| formula | symmetry | case | theory | remark | formation enthalpy [eV] |
|---|---|---|---|---|---|
| W2S3Se | P3m1 | neutral Se vacancy, 24-atom cell, from the pure elements | PBE+D3(BJ) | - | 2.76 |
| Cd3HgZnSe5 | Cm | neutral Zn vacancy, 40-atom cell, from the pure elements | DFT (r2SCAN) | - | 3.58 |
| Ge4SSeTe2 | Pm | neutral Te vacancy (site 1 of 2), 32-atom cell, from the pure elements | r²SCAN+rVV10 | doubtful: it includes the strain energy of another functional's geometry | 2.33 |
| rutile SnO2 | P42/mnm | neutral O vacancy, 24-atom cell, O-rich | DFT (r2SCAN) | - | 4.60 |
| ZrHfSi2O8 | I-4 | neutral Zr vacancy defect (VZr), 60-atom cell, from the pure elements | PET-OMat-S (machine-learned potential) | - | 15.88 |
| Al10Sb5PAs4 | P1 | neutral P antisite on the As site (PAs) (site 4 of 4), 40-atom cell, from the pure elements | r²SCAN+rVV10 | doubtful: it includes the strain energy of another functional's geometry | -0.08 |
| nickel (Ni) | R-3m | neutral H interstitial defect (H_{i}), under +1.6% of biaxial strain in the (111) plane, 27-atom cell, from the pure elements | DFT (PBE) | - | 0.06 |
| Cd6S3SeTe2 | P3m1 | neutral Cd vacancy defect (VCd) (site 5 of 6), 36-atom cell, from the pure elements | PET-OMat-S (machine-learned potential) | - | 2.77 |
| Al5In2AsSb6 | P1 | neutral In self-interstitial (In_{i}), 28-atom cell, from the pure elements | DFT (PBEsol) | doubtful | 1.92 |
| MoSSe | P3m1 | neutral Mo vacancy defect (VMo) (site 1 of 4), 36-atom cell, from the pure elements | PBE+D3(BJ) | - | 5.75 |
| Si2CGe | P3m1 | neutral Si vacancy (site 5 of 6), 36-atom cell, from the pure elements | DFT (PBEsol) | doubtful | -1.15 |
| ordered AlSe0.75S0.25 | P3m1 | neutral Al vacancy defect (VAl) (site 3 of 4), 32-atom cell, from the pure elements | r²SCAN+rVV10 | doubtful: it includes the strain energy of another functional's geometry | 2.87 |